DFT results

Compound, Case, Method, Remark, Trap charge state in equilibrium with EF at Ev of 4H-SiC [e], Lowest-formation-energy charge state at the 4H-SiC conduction band minimum [e]
V-on-Si substitutional center near the interface of SiO₂ with the polar basal planes of 4H-SiC, "1.3 Å into the 4H-SiC from interface 2, the C face, (000-1), of 4H-SiC against SiO2, at a site bonded to 4 C", HISS, one site in one model; shallow levels aren't counted, 1, -1
one Si atom replacing C in the vicinity of the Al₂O₃/4H-SiC(0001) interface, "3.2 Å into the 4H-SiC from interface 2, the C face, (000-1), of 4H-SiC against Al2O3, at a site bonded to 4 Si", TASK, one site in one model; shallow levels aren't counted, 1, -2